Calculated properties

Compound, Space group, System, Method, Remark, Result
Re(0001) with 3.8 Br/nm² on the terrace, -, "etch step *ReBr + *Br → ReBr2(g) (the Re is an adatom, and takes Br from the terrace), 1.05 nm² supercell", transition-state theory on r2SCAN+rVV10, not checked against measurements; a higher saddle may lie on the way; the products lie above the transition state, log10 k for crossing the barrier at 25 °C (k in s⁻¹) 4.8; log10 k for crossing the barrier at 250 °C (k in s⁻¹) 8.1; log10 k for crossing the barrier at 600 °C (k in s⁻¹) 9.9
clean (100)-oriented TiN surface, -, "bis(cyclopentadienyl)ruthenium adsorbed on a full inhibitor layer of trimethoxy(propyl)silane (bound by Si(nPr)(OMe)3 → SiC5H13O2* + CH3O*; 1.7 per nm²), less one molecule per cell,, 1.78 nm² periodic slab, gas held at 10 Pa", transition-state theory on r2SCAN+rVV10, not checked against measurements; with estimated vibrations, "log10 of the fractional coverage of physisorbed or chemisorbed intact molecules in equilibrium with the gas at 250 °C, not counting reactions -4.1"
nickel monoaluminide (NiAl), #221, fluorine displaced off-center from the aluminum lattice site, RPBE, not checked against measurements, defect formation energy relative to the lowest-energy F site at the Ni-rich limit where a native defect becomes spontaneous 0.67 eV; defect formation energy relative to the lowest-energy F site at the Al-rich limit where a native defect becomes spontaneous 2.48 eV; relative formation energy of F (most stable site = 0) at chemical potentials midway between the two limits 1.57 eV
clean (110) facet of Mo, -, "reaction MoCl5 → MoCl4* + Cl* at a full inhibitor layer of 1-octanethiol (bound by OctSH → C8H17S* + ½ H2; 5.9 per nm²), 1.54 nm² periodic slab, gas held at 10 Pa", transition-state theory on r2SCAN+rVV10, "not checked against measurements; from a constrained structure, not a true saddle; the adsorbed precursor is ionized, so this holds only at about one per cell; the top may be a constrained point on the way into the layer; with estimated vibrations", "lg(A/s⁻¹) for the forward reaction of the adsorbed reactant, T = 400 °C 12.2; log10 of the forward rate constant from the adsorbed state (s⁻¹) at 400 °C -10.5"
"silanol-terminated SiO₂ (α-cristobalite, (101) face) with 4.9 single ≡Si–OH sites per nm²", -, "surface O atom (bonded to Si, and to Hf of the adsorbate; 0.4 Å below the adsorbate-free surface's top heavy atom) beside the adsorbed product of the step O-Hf(NEtMe)3* + O3 → O-Hf(NEtMe)2(NMeCHMe-OOOH)* (earlier: Hf(NEtMe)4 binds at O-H and loses NEtMe as HNEtMe), surface coverage 0.61 nm⁻²", HSE06 ΔSCF on r2SCAN+rVV10 geometries, "its lab check passed, but had no case like this; the product may have lower forms", BE(O 1s) relative to E_vac of the surface prior to adsorption (single-line experimental calibration) 536.34 eV; ΔEB(O 1s) relative to the substrate line -1.61 eV
C, Fd-3m, "As on C's site, charge 0, spin 1/2, about C3v symmetry, nucleus: C with 4 C at 1.54 Å, 6.13 Å from the atom with the most spin", HSE, the cell is far too small for this state, ¹³C hyperfine A-tensor eigenvalue closest to zero 23.8 MHz; intermediate-magnitude principal value of the ¹³C hyperfine tensor 23.8 MHz; largest-magnitude principal value of the ¹³C hyperfine tensor 23.8 MHz; core contribution to A_iso(¹³C) 0.62 MHz
the gas-phase reaction Al(C2H5)2(CH3O) → Al(C2H5)(CH3O) + C2H5, -, -, RPBE//PBE0-D3(BJ), not checked against measurements, enthalpy of reaction at 298 K 267.7 kJ mol⁻¹
Sb_Ga defect in a free-standing GaSe monolayer, -, -, HSE, "such sites, shapes and spins missed their lab check", "μ_spin, net, at charge 0 0.0 μB; d_min(Sb–Se) in charge state 0 2.60 Å; Bader charge of Sb for the defect in charge state 0 0.59 e; μ_spin, net, at charge -1 1 μB; d_min(Sb–Ga) in charge state -1 2.59 Å; Bader charge of Sb for the defect in charge state -1 0.32 e"
"Si(100)-(2×1), with one H on each dimer atom", -, "reaction Si-H* + Zr(NMe2)4 → Si-Zr(NMe2)3* + HNMe2 (ligand exchange on a hydrogen-ended surface), 1.18 nm² cell", transition-state theory on ωB97M-V//r2SCAN+rVV10, not checked against measurements, log10(k/s⁻¹) from the adsorbed state at 100 °C 2.5; log10(k/s⁻¹) from the adsorbed state at 200 °C 4.5; log10(k/s⁻¹) from the adsorbed state at 300 °C 5.9; log10(k/s⁻¹) from the adsorbed state at 400 °C 6.8
gaseous ZrF⁻, -, "triplet, anion of: zirconium monofluoride", ωB97X-D3(BJ), -, zero-point energy 0.034 eV; vibrational frequency (harmonic) 542 cm^-1
SiO2 on the polar faces of 4H-SiC (model 3), -, Si atom (bonded to 1 F at 1.60 Å and 3 C at 1.87 to 1.89 Å; bonded to the added F; 0.7 Å into the 4H-SiC from the interface at the Si face (0001) of 4H-SiC) at a Si dangling bond (backed by three C) with added F (charge 0; 0.1 Å into the amorphous SiO2 from the interface at the Si face (0001) of 4H-SiC) in a stack, r2SCAN ΔSCF on HSE06 geometries, atoms' shifts narrowly missed their lab check; one small model of the interface; the frozen core made Si's shifts 12% too large in test molecules, Si 2p core-level shift (CLS) referenced to the same atom in the defect-free cell 0.87 eV
tetragonal polymorph of HfO₂ (P42/nmc), -, at its own relaxed lattice constants, r²SCAN, not checked against measurements, ⟨ε∞⟩ 4.74
amorphous InGaZnO4 of low density (5.53 g/cm³), -, "Ga atom (bonded to 4 O; 2.23 Å from the defect) at interstitial H (charge -1; as a hydroxyl; nearest metals Ga at 2.2 Å, Zn at 2.4 Å, In at 2.7 Å, Ga at 2.8 Å and Zn at 2.9 Å)", r²SCAN, "not checked against measurements; a learned potential made the glass; metals trap two of the electrons, and in HSE06 such forms are almost never as stable as charge +1; includes a lasting rearrangement of the glass; without the cell's charged background, about 0.2 eV higher per unit of positive charge; with the core hole its sign may differ", "ΔEB(Ga 1s, initial state) with respect to the pristine-film Ga average 0.16 eV; initial-state Ga 1s core-level shift (CLS) from the same atom's binding energy in the pristine structure -0.06 eV"
reaction of the HF₂⁻ anion with Al(OH)F(H₂O)–OAl(OH)₂(H₂O) (model compound for Al₂O₃) that cleaves the Al–O linkage in water, -, "explicit solvation by 3 further H2O, 1 mol dm⁻³ etchant, mechanism in which the metal first coordinates the new ligand", LC-ωPBE-D3(BJ)/SMD//B3LYP-D4, "this method missed its lab check; includes the metal's uptake of water; the metal may hold too few waters; forms with a further bridge, which can be much lower, were left out", Gibbs free energy of the product complex relative to the separated reactants at 25 °C -44.2 kJ mol⁻¹
wurtzite-type AlN with boron substituted on 12.5% and yttrium on 12.5% of the cation sites, -, "zero pressure, one Al₃₆B₆Y₆N₄₈ SQS", GGA-PBEsol, not checked against measurements, lattice parameter a 3.170 Å; unit-cell parameter c 4.981 Å
the gas-phase ion-pair formation e⁻ + S2F2 → SSF⁺ + F⁻ + e⁻, -, parent molecule: disulfur difluoride, PBE0-D3(BJ)//ωB97X-D3(BJ), not checked against measurements, thermochemical threshold at 0 K 9.24 eV
layered hexagonal (held flat) AlN with compensating vacancies on 2.08% of the cation sites and compensating vacancies on 2.08% of the N sites, -, "σ = 0, Al₄₇N₄₇ supercell", r2SCAN+rVV10, -, CN_eff(Al) 4.6; mean interatomic distance from Al to its bonded neighbors 1.937 Å; CN_eff(N) 4.6; mean interatomic distance from N to its bonded neighbors 1.938 Å
reaction CH3C(CH2)CHC(CH3)CH2O* → dmpd* + O* on Ru(10-11), -, "dmpd: 2,4-dimethylpentadienyl", RPBE//rev-vdW-DF2, not checked against measurements, ΔrE for separately adsorbed species -1.15 eV
(011) twin boundary of C54 TiSi₂ with an interstitial O atom, -, "area per solute 1.13 nm², axis convention a < b < c", GGA-PBEsol, not checked against measurements, "Rice-Wang change in work of separation per solute atom, solute at its most stable site on either fracture surface (negative if embrittling) -3.07 eV"
zinc-blende indium(III) phosphide, #216, titanium interstitial, DD-RSH-CAM, a lower state may be missing; less sure for a partly filled d or f shell; this method missed its lab check, (3+/2+) thermodynamic transition level above the valence band edge 0.35 eV; (3+/2+) thermodynamic transition level below the conduction band edge 1.10 eV; (2+/+) thermodynamic transition level above the valence band edge 1.37 eV; (2+/+) thermodynamic transition level below the conduction band edge 0.08 eV
gas-phase dissociative ionization e⁻ + BH(NMe2)2 → B(NMe2)2 + H⁺ + 2 e⁻, -, -, CCSD(T)//ωB97X-D3(BJ), not checked against measurements, thermochemical threshold at 0 K 18.11 eV
[Ru(HO₂)₂(H₂O)₄]2+ in water, -, "octahedral, singlet, ligand bound by 2 O, protonated at O ×2; ligand, in any protonation state: peroxide", B3LYP-D4/C-PCM with 12 explicit outer waters, -, ⟨r(Ru–O_lig)⟩ 1.832 Å; average Ru–OH₂ bond length 2.101 Å; total number of HBs donated to the outer solvating waters 9; H-bond count with outer waters (solute as acceptor) 2
H₂O₂ adsorbed on the clean Si-Co-Si-terminated CoSi₂(111) surface, -, molecularly adsorbed at 0.91 per nm², r2SCAN+rVV10, "at best metastable, as a reacted form is lower in r2SCAN+rVV10", net Bader charge of the adsorbate -0.04 e; ΔΦ_ads -0.22 eV
Ir(CF₃C(O)CC(CF₃)O)(CO)₂* → Ir(CO)₂* + CF₃C(O)CC(CF₃)O* on Ir(211), -, -, harmonic transition-state theory on rev-vdW-DF2, this method missed its lab check on barriers, "log10 kf(200 °C) in s⁻¹ 11.0; log10 kf(300 °C) in s⁻¹ 11.3; log10 kf(400 °C) in s⁻¹ 11.5; lg(k_rev/s⁻¹) at 300 °C, site-normalised, unit coverages 3.1"
amorphous-phase HfOF₂, -, "reaction HfCl* + F* + HCl(g) → HfCl2* + HF(g) at a top Hf atom (originally bonded to 6 F), 1.39 nm² supercell", HSE06-D3(BJ)//r2SCAN+rVV10, not checked against measurements; one site of one small amorphous model, ligand-uptake reaction energy 0.02 eV
Ti-terminated C49 TiSi2(010) / 7 atomic planes of N-terminated rock-salt TiN(111) / Ti-terminated C49 TiSi2(010) junction, -, "ordered bottom → top, 3:5:3 lateral supercell, strained ≤2.2%, close-packed directions in parallel", PBEsol + Landauer transport, the same calculation in r2SCAN missed its lab check on sharp joins of pure metals; an idealized interface; may not be converged; a lower structure may exist, areal resistance 10.7 fΩ m²; mean electron reflection probability 71.3 %; Landauer G/A 0.06646 ×10¹⁵ S/m²
reaction Al(CH3)2(Cp)* → Al(CH3)2* + (Cp)* on Al/Rh-terminated RhAl(110), -, -, RPBE//rev-vdW-DF2, this method puts whole depositions too far uphill, ΔrE for separately adsorbed species -0.16 eV
4H-silicon carbide, -, "carbon–silicon divacancy, 4H polytype, q = -1, S = 1/2, kk configuration on C and Si sites, near-Cs symmetry", DD-PBE0 on HSE06 geometries, -, N↑ − N↓ summed over all C atoms 0.96 electrons; N↑ − N↓ summed over all Si atoms 0.04 electrons
amorphous InGaZnO_x (In/Ga/Zn molar ratio 1/1/2), -, "Ga atom (bonded to 4 O; 3.76 Å from the defect) at an O vacancy holding one H (charge +1; as H on metal; the missing O was bonded to 1 In, 1 Ga and 2 Zn; nearest metals Zn at 1.9 Å, Zn at 1.9 Å, In at 2.3 Å, Ga at 2.9 Å and Ga at 3.6 Å)", r²SCAN, "not checked against measurements; a learned potential made the glass; without the cell's charged background, about 0.2 eV higher per unit of positive charge; with the core hole its sign may differ", "ΔEB(Ga 1s, initial state) with respect to the pristine-film Ga average -0.13 eV; initial-state Ga 1s core-level shift (CLS) from the same atom's binding energy in the pristine structure -0.05 eV"
a-InGaO (In:Ga = 1:1), -, "In atom (bonded to 6 O; 3.50 Å from the defect) at an O vacancy holding two H (charge +2; as one H on metal and a hydroxyl; the missing O was bonded to 1 In and 2 Ga; nearest metals Ga at 1.8 Å, Ga at 1.9 Å, In at 2.4 Å, Ga at 3.4 Å and In at 3.8 Å)", r²SCAN, "such values missed their lab check, which had only other elements; a learned potential made the glass", ¹¹⁵In quadrupolar coupling constant C_Q 163 MHz; quadrupole asymmetry parameter η 0.12
gaseous cyclopentadiene (CpH), -, "C atom (bonded to H and 2 C; C-C 1.35 to 1.49 Å; one of 2 alike), free molecule", HSE06 ΔSCF on r2SCAN+rVV10 geometries, -, binding energy Eb of the carbon 1s level with respect to the vacuum level on a scale anchored to one measured peak 290.07 eV; shift in C 1s core ionisation energy relative to carbon attached to 4 H in CH₄ gas -0.77 eV
P on Se's site beside a vacancy of Se across the layer in free-standing monolayer 2H-WSe₂, -, -, HSE, not checked against measurements, formation energy when neutral (from black P and solid Se) 4.28 eV